At the DFT-LDA level, a thin (001)-oriented layer of Pd4W (thickness ≈ 8 Å, Ni substituted for the outermost Pd) shows a workfunction of 5.0 eV. At the HSE06 hybrid DFT level, the (110) surface of TiNb3 [Fm-3m] (13.8 Å film) shows a workfunction of 4.6 eV. According to rev-vdW-DF2, the HfMg2O4(1 0 0) surface [C2/m] (d_slab = 15.8 Å) (remark: doubtful: it includes the strain energy of another functional's geometry) has an E_surf of 0.9 J m⁻². At the SevenNet-0 (machine-learned potential) level, Sr2YS3 [P-3m1] shows a minimum optical phonon frequency ω_min at the Γ point (imaginary modes negative) of 84.17 cm⁻¹. At the MACE-MPA-0 (machine-learned potential) level, layered hexagonal MgMoN2 shows an E_form of -0.8 eV/atom. According to r2SCAN+D3(BJ)-ATM, a neutral Ge vacancy (site 1 of 2) in Sn5Ge2Si3 [Imm2] (30-atom cell) has a density of states N(E) averaged over approximately E_F ± 0.4 eV of 0.193 states/eV per atom. According to PBEsol+SOC, the Co5Mn3Ni2(1 1 0) surface [P4/mmm] (d_slab = 3.4 Å) (remark: not the ground state) has a density of states N(E) averaged over approximately E_F ± 0.2 eV of 1.168 states/eV per atom, a highest spin magnetic moment among all atomic sites of 3.674 Bohr magnetons and a magnitude of the largest atomic orbital magnetic moment of 0.084 Bohr magnetons. At the DFT (PBEsol) level, the Ta2Zr(10-10) surface [P63/mmc] (d_slab = 4.8 Å) shows a workfunction of 3.8 eV. At the rev-vdW-DF2 level, Mn substituting for Hf (10-fold site) in Hf3Te2 [I4/mmm] (1 in 15) shows a substitution energy of 1.2 eV. At the r2SCAN meta-GGA level, Au5Al [P-62m] (remark: doubtful: the k-mesh, or the interpolation on it, may be too coarse) shows a density of states N(E) averaged over approximately E_F ± 0.2 eV of 0.280 states/eV per atom. According to r2SCAN meta-GGA, CdGaSbTe [R3m] has a mean atomic volume of 32 Å^3/atom. At the DFT (PBEsol) level, FeSe27Zn26 [F-43m] shows a highest spin magnetic moment among all atomic sites of 3.194 Bohr magnetons. According to SevenNet-0 (machine-learned potential), the (110) surface of RbScO2 [I-42d] (10.5 Å film) has an E_surf of 0.9 J m⁻². According to r2SCAN meta-GGA, a neutral rubidium antisite on the calcium site in Bi2CaMgRb2 [P-4m2] (supercell of 24 atoms) has an average nearest-neighbor outward relaxation at the defect site of 0.206 angstrom and a largest displacement of a host atom of 0.210 angstrom. At the DFT (PBEsol) level, Cu2PSe4 [I-42m] shows a density of states N(E) averaged over approximately E_F ± 0.2 eV of 0.759 states/eV per atom, a Hill-averaged shear modulus G_H of 13.73 GPa, a Hill-averaged Young's modulus of 36.89 GPa, an elastic stiffness coefficient c11 of 45.40 GPa, an elastic stiffness coefficient c12 of 30.00 GPa and an elastic stiffness coefficient c13 of 39.01 GPa. According to DFT-LDA, the Au2BaCa(1 1 0) surface [Fm-3m] (d_slab = 5.3 Å) (remark: doubtful) has a density of states N(E) averaged over approximately E_F ± 0.2 eV of 0.602 states/eV per atom. According to HSE06 hybrid DFT, a neutral arsenic antisite on the gallium site (site 2 of 2) in As7Ga2In6Sb [Cm] (relative to the pure elements, supercell of 48 atoms) (remark: doubtful: it includes the strain energy of another functional's geometry) has a formation enthalpy of 1.9 eV. According to DFT (PBEsol), HfMgN2 [R-3m] has a bulk modulus B_0 of 197 GPa. According to r2SCAN meta-GGA, the (110) surface of MgSc2Zn [P4/mmm] (4.7 Å film) has a density of states N(E) averaged over approximately E_F ± 0.2 eV of 1.062 states/eV per atom. At the rVV10 level, an ultrathin sheet of B2F2O3Sn [P31m] (3-layer-thick film) shows a cleavage energy E_cl of 2.7 J m⁻². At the PET-OMat-S (machine-learned potential) level, a neutral aluminum vacancy in Al3CoSc3Sn2 [P31m] (relative to the pure elements, supercell of 27 atoms) shows a formation enthalpy of 1.9 eV. According to HSE06 hybrid DFT, the H6IrLiRb2(11-20) surface [P-3m1] (d_slab = 8.9 Å) has an electron affinity (EA) of 1.9 eV. At the HISS level, a neutral indium vacancy in Al2GaInN4 [I-42m] (supercell of 40 atoms) (remark: doubtful) shows a calculated largest spacing between adjacent energy levels near the Fermi level of 1.580 eV. According to r2SCAN meta-GGA, an antimony-for-copper substitution in β-CCuNS [P63mc] (1 out of 8) has a substitution energy of 2.9 eV. According to optPBE-vdW, a tantalum-for-titanium substitution in PtTi3 [Pm-3n] (1 out of 24) has a density of states N(E) averaged over approximately E_F ± 0.4 eV of 1.209 states/eV per atom. According to DFT (PBEsol), a thin (010)-oriented layer of Mo3V (approximately 9 Å thick, {110} in cubic notation) has a cell length a of 3.089 angstrom, a unit cell dimension b of 8.727 angstrom, a ⟨d_NN⟩ of 2.601 angstrom and a separation of the outermost nuclei along the surface normal of 6.424 angstrom. According to DFT (PBEsol), a chlorine-for-sulfur substitution in a sheet of HfS3Se3Zr2 (1 out of 12) (remark: doubtful) has a workfunction of 5.0 eV. According to HSE06 hybrid DFT, the GeS2Sc3(11-20) surface [P-3m1] (d_slab = 7.4 Å) has a density of states N(E) averaged over approximately E_F ± 0.2 eV of 0.367 states/eV per atom. At the r2SCAN meta-GGA level, a silicon-for-phosphorus substitution (site 4 of 6) in AlB2P3 [P3m1] (1 out of 18) shows a substitution energy of 2.0 eV. At the r2SCAN+D3(BJ) level, AsPSbY3 [C2/m] shows a density of states N(E) averaged over approximately E_F ± 0.4 eV of 0.117 states/eV per atom. At the HSE06 hybrid DFT level, a neutral Li interstitial in anti-CdCl2-type Cs2O [R-3m] (36-atom cell) shows a calculated largest spacing between adjacent energy levels near the Fermi level of 1.458 eV, a total spin moment m_s of the cell of 1 Bohr magnetons and a highest spin magnetic moment among all atomic sites of 0.014 Bohr magnetons. When Cs2O (R-3m) is measured, the band gap is 2.0 eV (n-type). At the BEEF-vdW level, the Ga2I3(1 1 0) surface [P21/c] (d_slab = 10.2 Å) (remark: doubtful: a missing or small moment may come from starting with too little spin, or none) shows a calculated bandgap of 0.0 eV.